First-principles data

formula & space group & theory & remark & result \\
\hline
CuZn$_{2}$AlS$_{4}$ & I$\bar{4}$ & HSE06 & - & calculated minimum direct energy gap 3.10 eV \\
Tl2PbO4 & Fd-3m & HSE06 & - & calculated minimum direct energy gap 2.28 eV \\
ordered Mg$_{0.8}$Zn$_{0.2}$Se & R3m & HSE06 & - & calculated minimum direct energy gap 2.97 eV; density 3.60 g/cm3; formation energy ΔE$_{cp}$ relative to the most competing phases 12 meV atom⁻¹ \\
cadmium carbodiimide & R$\bar{3}$m & HSEsol & - & calculated minimum direct energy gap 3.66 eV; calculated E$_{g}$^SOC 3.59 eV; density 4.91 g/cm3; formation energy ΔE$_{cp}$ relative to the most competing phases 63 meV atom⁻¹ \\
Nd2GeBr2 & P-3m1 & HSE06 & 4f levels left out & calculated minimum direct energy gap 0.73 eV \\
Rb4P2Se9 & C2/c & HSE06 & - & calculated minimum direct energy gap 2.38 eV \\
LiPrO$_{2}$ & P2$_{1}$/c & HSE06 & 4f levels left out & calculated minimum direct energy gap 5.31 eV \\
aluminium monoselenide & P6$_{3}$/mmc & HSE06 & - & calculated minimum direct energy gap 2.91 eV \\
ordered BeSn$_{0.5}$Ge$_{0.5}$Sb$_{2}$ & I$\bar{4}$ & HSE06 & - & calculated minimum direct energy gap 0.81 eV \\
Pb$_{2}$Cd$_{3}$O$_{7}$ & Cmc2$_{1}$ & r²SCANh & - & calculated minimum direct energy gap 0.77 eV; density 8.84 g/cm3; formation energy ΔE$_{cp}$ relative to the most competing phases 30 meV atom⁻¹ \\
SiBrCl$_{2}$ & C2/m & HSE06 & - & calculated minimum direct energy gap 6.00 eV; density 1.80 g/cm3; formation energy ΔE$_{cp}$ relative to the most competing phases 16 meV atom⁻¹ \\
CdAlBiTe & R3m & B3LYP & - & calculated minimum direct energy gap 0.56 eV; density 5.63 g/cm3; formation energy ΔE$_{cp}$ relative to the most competing phases 1 meV atom⁻¹ \\